Mg3B2O2 [R-3m] by rev-vdW-DF2 => formation enthalpy -1.66 eV per atom
Ba4PbBi5 [Pmmm] by r2SCAN+rVV10 => formation enthalpy -0.92 eV per atom
SnO2 [Pbca] by HSE06+D3 => formation enthalpy -1.67 eV per atom; vs expt.: SnO2 (P42/mnm): formation enthalpy -579 kJ/mol (298 K)
ZnTiO3 [Ima2] by r2SCAN => formation enthalpy -2.63 eV per atom; vs expt.: ZnTiO3 (R-3): formation enthalpy -309.1 kcal/mol (298 K)
LiCa4GaAs4 [P21] by HSE06 => formation enthalpy -1.13 eV per atom
LaN [R3m] by optB86b-vdW => formation enthalpy -1.49 eV per atom; vs expt.: LaN (Fm-3m): formation enthalpy -301.7 kJ/mol, or -1.5633 eV/atom (298 K)
Cs2BeGeTe4 [Fddd] by r2SCAN+rVV10 => formation enthalpy -0.69 eV per atom
PrCr2Si2C [P4/mmm] by PBEsol => formation enthalpy -0.48 eV per atom
AlCr6Rh3O24 [R3] by r2SCAN+U => formation enthalpy -1.61 eV per atom
GeSi4S6 [F-43m] by r2SCAN => formation enthalpy -0.58 eV per atom
Ag3Cu3P2S8 [P1] by r2SCAN => formation enthalpy -0.31 eV per atom
SbTe2 [P-3m1] by rev-vdW-DF2 => formation enthalpy -0.04 eV per atom